Calculated properties

At the r2SCAN level, monoclinic InSbSe2 (C2/c, No. 15) shows a mean distance d_avg of the 2 nearest atoms from the Sb site of 2.822 Å.